Calculated properties

Compound & Symmetry & System & Functional & Remark & Result \\
\hline
NbSi$_{2}$ & P6$_{2}$22, No. 180 & free-standing [10$\bar{1}$0] nanowire (d = 0.97 nm), 42 atoms per repeat, as Nb14Si28 & r²SCAN & - & N$_{broken}$/N$_{bulk}$ for bonds no longer than 3.14 Å in the ideal cut 23 %; share of atoms with fewer nearest neighbours than in the bulk (ideal cut) 71 % \\
clean rutile SnO$_{2}$(110) slab & - & ordered monolayer of the sulfonic acid C18H38O3S (R-SO3H → RSO3* + H*, R = octadecyl, H* on a surface anion), 3.11 molecules per nm², 2 per cell & rev-vdW-DF2 & this kind of calculation missed its lab check; sensitive to the slab's thickness; such tilts were far too large & average tilt of the tails away from the perpendicular to the surface 58.5 ° \\
one helium atom introduced into the amorphous WN structure & - & in one cell, at the highest saddle of the easiest endless path, with nearby atoms N 1.97, N 2.00, N 2.01, N 2.10, W 2.16, W 2.44, W 2.51, W 2.72 Å away, without zero-point energy & r²SCAN & not checked against measurements; for H in metallic glasses such barriers are mostly above the measured ones; a learned potential made the glass & activation energy of permeation per atom, from He gas 2.82 eV; diffusion barrier 2.27 eV \\
gas-phase ion-pair formation e⁻ + Ge(hmds)(OH) → Ge(OH)⁺ + hmds⁻ + e⁻ & - & hmds: bis(trimethylsilyl)amido & ωB97M-V//ωB97X-D3(BJ) & not checked against measurements & thermodynamic energy threshold E$_{thr}$ at 0 K 8.08 eV \\
gaseous POBr & - & name: bromooxophosphorus & binary-encounter-Bethe (BEB) theory on G0W0 levels//ωB97X-D3(BJ) & not checked against measurements & electron energy E$_{max}$ at peak ionization cross section 71 eV \\
h-BN & - & magnesium at the boron position (Mg$_{\mathrm{B}}$), at the measured lattice, charge +1, spin 1, about C3v symmetry & PBEsol on HSE06 geometries & such values missed their lab check; not corrected for spin contamination & ZFS parameter D (spin-spin only) 2005 MHz; unsigned ZFS E value (electron spin dipolar term only) 0.00 MHz \\
zinc-blende Zn$_{0.67}$Mg$_{0.33}$O doped with 8.33% Na on the cation sublattice and compensated by 4.17% vacancies on the O sublattice & - & stress-free, one quasi-random Zn28Mg16Na4O46 cell & LDA & not checked against measurements & lattice constant a 4.541 Å \\
TaC & Fm$\bar{3}$m, No. 225 & vacancy-mediated cadmium diffusion, on C's site, paired with a vacancy of C & PBEsol on r2SCAN geometries & the same calculation in r2SCAN missed its lab check & diffusion activation energy at constant vacancy concentration 3.07 eV \\
otherwise bare GaAs(110) surface under −3.0% biaxial strain & - & reaction H* + H* → H2(g) (recombinative desorption) at two bonded surface atoms (Ga-H and As-H), 1.27 nm² cell & transition-state theory on RPBE//r2SCAN+rVV10 & r2SCAN+rVV10 missed its lab check on barriers; a higher saddle may lie on the way & lg(k/s⁻¹) at 400 °C 4.5; lg(k/s⁻¹) at 550 °C 6.1; lg(k/s⁻¹) at 700 °C 7.2 \\
amorphous In-Zn oxide (In:Zn = 1:3) & - & In atom (with a share of the trapped electrons; neighbours O at 2.11, 2.22 and 2.27 Å; nearest metal Zn at 2.72 Å; 1.88 Å from the defect) at an O vacancy holding one H (charge -1; as H on metal; the missing O was bonded to 3 In and 1 Zn; nearest metals Zn at 1.8 Å, In at 1.9 Å, Zn at 2.0 Å, In at 2.8 Å and In at 3.7 Å) & LAK on r2SCAN geometries & such values missed their lab check, which had only other elements; a learned potential made the glass; it may ionize in a larger cell; metals trap two of the electrons, and in HSE06 such forms are almost never as stable as charge +1; includes a lasting rearrangement of the glass & C_Q(¹¹⁵In) -441 MHz; asymmetry parameter η of the electric field gradient tensor 0.31 \\
a-In-Ga-O (cation ratio In:Ga = 2:1) & - & Ga atom (bonded to 5 O; 3.33 Å from the defect) at an O vacancy holding one H (charge +1; as H on metal; the missing O was bonded to 1 In and 2 Ga; nearest metals In at 1.6 Å, Ga at 1.9 Å, Ga at 3.2 Å, In at 3.2 Å and Ga at 3.3 Å) & LAK on r2SCAN geometries & such values missed their lab check; a learned potential made the glass; includes a lasting rearrangement of the glass & ⁷¹Ga QCC (C_Q) -17.5 MHz \\
Al(CH$_{3}$CH(CH$_{2}$)CH$_{3}$)2Cl* → Al(CH$_{3}$CH(CH$_{2}$)CH$_{3}$)Cl* + CH$_{3}$CH(CH$_{2}$)CH$_{3}$* on the Al-terminated NiAl(100) surface & - & - & harmonic transition-state theory on r2SCAN+rVV10//rev-vdW-DF2 & the same calculation in rev-vdW-DF2 missed its lab check on barriers & log10(k$_{f}$/s⁻¹) at 200 °C 8.3; log10(k$_{f}$/s⁻¹) at 300 °C 9.1; log10(k$_{f}$/s⁻¹) at 400 °C 9.6; log10 of the reverse rate coefficient in s⁻¹ per surface site at 300 °C, for unit coverages of the reacting species 4.5; log10 of the reaction probability per incident gas molecule at 300 °C 0.0 \\
InGaAs2 & - & recoiling Ga atom, CuAu-ordered zinc blende structure, bonded to 4 As, 144-atom cell at 0 K, kicked about 3° off [111], 5° from pointing at a bonded neighbour, on a line that passes 0.2 Å from the As atom 2.5 Å ahead, one trajectory after a recoil of 13.1 eV & HSE06 on r2SCAN geometries & not checked against measurements & excess potential energy ΔE$_{pot}$ over the pristine lattice at the trajectory's highest-energy snapshot 10.41 eV \\
cubic diamond (C) & - & nitrogen-aluminum pair (N$_{\mathrm{C}}$–Al$_{\mathrm{C}}$), in its lowest form at each charge & HSE06 & - & defect level E(+1/0) − E$_{v}$, hydrostatic strain with ΔV/V₀ = -1.5% 0.016 eV; defect level E(+1/0) − E$_{v}$, hydrostatic strain with ΔV/V₀ = +1.5% 0.021 eV; thermodynamic transition level (+1/0) relative to the valence band maximum, uniaxial stress along [110] giving -1% strain, energetically preferred orientation 0.006 eV \\
ferroelectric SrBi$_{2}$Ta$_{2}$O$_{9}$ & - & erbium at the strontium position (Er$_{\mathrm{Sr}}$), with the pure elements as reservoirs & r2SCAN with HSE06 band edges & the guest's 4f shell is frozen; not checked against measurements & formation energy for E$_{F}$ in the middle of the band gap -1.96 eV; most stable charge state with the Fermi level at midgap 1 e \\
amorphous InGaZnO4 of low density (5.53 g/cm³) & - & H atom (neighbours Zn at 1.66 Å (which has 3 O), Zn at 1.68 Å (3 O); nearest O at 2.76 and 2.76 Å) at two interstitial H from a split H2 (charge 0; as one H on metal and a hydroxyl; the metals nearest to either H are Zn at 1.7 Å, Zn at 1.7 Å, Zn at 2.3 Å, Ga at 2.4 Å and Ga at 2.6 Å) & r²SCAN & such values missed their lab check, which had only other elements; a learned potential made the glass & ²H C_Q 0.054 MHz; asymmetry parameter η of the electric field gradient tensor 0.65 \\
amorphous InGaZnO_x (In/Ga/Zn molar ratio 5/1/6) & - & O atom (neighbours Zn at 1.88 Å (which has 3 O), Zn at 1.95 Å (5 O), Zn at 2.03 Å (4 O), In at 2.18 Å (5 O)), defect-free, quenched sample 5, 1 eV broadening, energy scale calibrated to ZnO's measured peak & r2SCAN with a full core hole & such values missed their lab check; a learned potential made the glass & O K-edge onset energy (σ = 0.25 Mb) 531.57 eV; absorption-weighted mean photon energy ⟨E⟩ at the O K edge from 528 to 548 eV 538.85 eV; location of the 1st of 5 maxima in the O K-edge absorption cross-section 532.7 eV; energy position of oxygen K-edge XANES peak 2 of 5 536.6 eV; O K-edge XAS peak energy E$_{peak}$ (3rd of 5) 538.7 eV; O K-edge NEXAFS peak position (4th of 5) 542.7 eV \\
Mo(NH$_{2}$)Br$_{4}$(a) + H(a) → Mo(NH$_{2}$)Br$_{3}$(a) + HBr(a) step on a β-Mo$_{2}$N(001) slab with both Mo and N in the terminating layer & - & - & RPBE//rev-vdW-DF2 & this method puts whole depositions too far uphill & ΔE$_{rxn}$ (species adsorbed separately) 1.28 eV \\
dissociation of adsorbed SiH$_{3}$N(CH$_{3}$)$_{2}$ into SiH$_{2}$N(CH$_{3}$)$_{2}$* and H* on the Ru/Si-terminated (110) surface of CsCl-type RuSi at an extra Si precoverage of 14.4 nm⁻² & - & 0.97 nm² cell & optB88-vdW//rev-vdW-DF2 & the same calculation in rev-vdW-DF2 missed its lab check on clean surfaces' barriers; the surface itself rearranges; it binds differently on the clean surface & change in transition-state energy from the clean surface, with both energies relative to the gas 1.96 eV \\
undercoordinated C site (three Si neighbors, one dangling bond) to which F has been added near the boundary between SiO$_{2}$ and the polar planes of 4H-SiC (model 2) & - & 0.9 Å into the 4H-SiC from interface 2, the C face, (000-1), of 4H-SiC against SiO2 & HSE06 & one site in one model; the site was built around H, so may be tight; a lower structure may be missing; not checked against measurements & energy to release F into an interstitial site 7.2 Å into 4H-SiC, Fermi level at the 4H-SiC valence-band maximum 3.59 eV; binding energy (positive if bound) relative to interstitial F 7.2 Å into the 4H-SiC, Fermi level at mid-gap of 4H-SiC 3.88 eV; F trapping energy relative to the F interstitial 7.2 Å into 4H-SiC (positive = bound), E$_{F}$ = E$_{C}$ of 4H-SiC 0.88 eV \\
Pca2₁ ZrO$_{2}$ with 6.25% Er on cation sites, compensated by vacancies on 1.56% of O sites & - & (001) film at -2% biaxial strain, one quasi-random Zr30Er2O63 cell, uniform polarization reversal through the tetragonal structure & r2SCAN+rVV10 & not checked against measurements & polarization switching barrier 31.5 meV per formula unit; energy difference between the reversed and initial states at fixed dopant positions 14.5 meV per formula unit; P$_{sp}$ (half the switching charge along c) 54.0 μC/cm² \\
Y,V-codoped polar orthorhombic HfO$_{2}$ (Pca2₁) with 3.12% Y and 3.12% V on the cation sites & - & stress-free, one quasi-random Hf30YVO64 cell, uniform polarization reversal with oxygen crossing the cation planes, through Pbcm & PBEsol & not checked against measurements & polarization switching barrier 155.2 meV per formula unit; energy difference between the reversed and initial states at fixed dopant positions -0.8 meV per formula unit; P$_{sp}$ (half the switching charge along c) 71.2 μC/cm² \\
hydroxylated monoclinic HfO2(-111), with 2.3 terminal OH and 2.3 bridging OH per nm² & - & C atom (in C5H12CuSi; bonded to H, C, Si and Cu) of the adsorbed product of the step O-H* + Cu(hfac)(vtms) → O-Cu(vtms)* + Hhfac (vtms = vinyltrimethylsilane), coverage 0.76 per nm² & PBEsol ΔSCF on r2SCAN+rVV10 geometries & its lab check passed, but had no case like this; the product may have lower forms; less sure, as electrons probably drifted into a level that the hole pulls down & binding energy E$_{b}$ of the carbon 1s level with respect to the vacuum level of the surface without adsorbates (calibrated to one measured line) 289.45 eV \\
amorphous InGaZnO_x (In/Ga/Zn molar ratio 10/1/1) & - & O atom (bonded to 4 In; 3.27 Å from the defect) at interstitial H (charge -1; as a hydroxyl; nearest metals Ga at 2.7 Å, Zn at 2.7 Å, In at 2.8 Å, In at 3.0 Å and In at 3.2 Å) & HSE06 on r2SCAN geometries & such values missed their lab check; a learned potential made the glass; it may ionize in a larger cell; metals trap two of the electrons, and in HSE06 such forms are almost never as stable as charge +1; includes a lasting rearrangement of the glass & C_Q(¹⁷O) 2.67 MHz \\
thermal ALD of Mo5Si3 on Si-terminated Mo5Si3(110) using Mo(CO)6 and then SiH2Cl2 & - & doses: 10 Pa for 2 s then 100 Pa for 10 s, with 5 s purges & a mean-field microkinetic model on optB88-vdW//rev-vdW-DF2 (worse than guessing on published processes) & this model missed its lab check; growth from the precursor alone may be false; the model has no sink for the precursor's carbon, so any that stays limits growth; some by-products' volatility is assumed; no growth of Mo5Si3, with solid SiC favoured; that may be false, as this functional puts deposition too far uphill & net Mo gain per ALD cycle at a substrate temperature of 200 °C 0.0083 atoms/nm²; net Si gain per ALD cycle at a substrate temperature of 200 °C 0.017 atoms/nm² \\
TeO$_{2}$ (amorphous) & - & reaction Te-O + HF → Te-F + H-O of one molecule with one Te-O bond, at one 1.99 Å bond picked as typical, with the attacked Te bonded to 4 O, and the leaving O to 2 Te at an angle of 126° to the bond & r2SCAN+rVV10 & a learned potential made the glass & calculated Γ-point band gap of the cell before the molecule is introduced 3.00 eV \\
a-In-Zn-O (cation ratio In:Zn = 5:1) & - & In atom (bonded to 5 O; 3.80 Å from the defect) at interstitial H (charge +1; as a hydroxyl; nearest metals In at 2.4 Å, In at 2.6 Å, Zn at 2.8 Å, In at 2.8 Å and In at 2.8 Å) & HSE06 on r2SCAN geometries & such values missed their lab check, which had only other elements; a learned potential made the glass & C_Q(¹¹⁵In) -208 MHz \\
substitutional Mn on Si sites at the (113) twin boundary of C54-TiSi$_{2}$ & - & one solute atom per 0.72 nm², with a the shortest axis and c the longest & r²SCAN & not checked against measurements & impurity segregation energy at the most favourable site with respect to a substitutional lattice site in bulk TiSi$_{2}$ (negative = exothermic) -1.70 eV \\
amorphous InGaZnO_x (In/Ga/Zn molar ratio 1/4/1) & - & O atom (of a hydroxyl; neighbours Ga at 1.97 Å (which has 5 O), In at 2.15 Å (6 O), Zn at 2.21 Å (5 O); H at 0.997 Å; 1.0 Å from the defect) at interstitial H (charge +1; as a hydroxyl; nearest metals Zn at 2.5 Å, Ga at 2.6 Å, In at 2.6 Å, Ga at 2.8 Å and Ga at 2.8 Å), 1 eV broadening, energy scale calibrated to ZnO's measured peak & LAK with a full core hole on r2SCAN geometries & not checked against measurements; a learned potential made the glass; includes a lasting rearrangement of the glass & σ$_{peak}$ (O K-edge absorption, 1st of 2 peaks) 1.71 Mb; peak absorption cross section at the oxygen K edge (2nd peak out of 2) 0.33 Mb \\
individual Cl atom on the (100) surface of Ir & - & - & r2SCAN+rVV10 & this method missed its lab check on barriers & lowest hopping diffusion barrier 0.182 eV \\
adlayer of acac on the Al/Ru-terminated RuAl(110) surface & - & 1.01 nm² cell, acac: acetylacetonate & rev-vdW-DF2 & the surface itself rearranges & work function Φ at 4.9 nm⁻² 4.47 eV; mean net charge per adsorbate from Bader analysis, coverage 4.9 per nm² -1.04 e \\
Ta$_{2}$AlC & P6$_{3}$/mmc, No. 194 & vacancy-mediated zinc diffusion, on Al's site, paired with a vacancy of Al & RPBE on r2SCAN geometries & not checked against measurements; activation energies built on it missed their lab check & migration barrier within the (001) plane 0.64 eV; energy of the highest solute–vacancy exchange transition state above the lowest-energy solute–vacancy pair 0.54 eV \\